DFT results

Ru72Si18N10 in the amorphous state, quenched from the melt; PBEsol (remark: a learned potential made the glass); N–N distance of closest approach 2.48 angstrom; shortest N–Si distance 1.75 angstrom; shortest N–Ru distance 1.87 angstrom; Si–Si distance of closest approach 2.49 angstrom; shortest Si–Ru distance 2.28 angstrom; Ru–Ru distance of closest approach 2.38 angstrom